{"formula": "amorphous TiO2 with 4.1 OH per nm²", "case": "MoO2Cl2 adsorbed on a full inhibitor layer of butanethiol (bound by BuSH + OH* → C4H9S* + H2O; 2.7 per nm²), 1.46 nm² cell", "xc": "r2SCAN+rVV10", "remark": "one patch of a glass that a learned potential made", "nearest-neighbor distance from the molecule's Cl to surface Ti [Å]": 2.46, "nearest-neighbor distance from the molecule's Mo to inhibitor S [Å]": 2.49, "z(Mo, precursor) − z(top heavy atom, undisturbed layer) [Å]": -1.5, "Q_Bader(adsorbate) [e]": -0.27}
{"formula": "bare TiN(100)", "case": "MoCl5 adsorbed on a full inhibitor layer of trimethoxy(phenyl)silane (bound by SiPh(OMe)3 → SiC8H11O2* + CH3O*; 1.1 per nm²), 1.78 nm² cell", "xc": "r2SCAN+rVV10", "remark": "its electronic state is in doubt", "nearest-neighbor distance from the molecule's Cl to surface Ti [Å]": 2.43, "z(Mo, precursor) − z(top heavy atom, undisturbed layer) [Å]": -1.8, "Q_Bader(adsorbate) [e]": -1.63}